DFT results

crystal  space group  theory  N(E) within ~0.4 eV of EF [states/eV per atom]
Pd9InSn2  P4/mmm  r2SCAN  0.599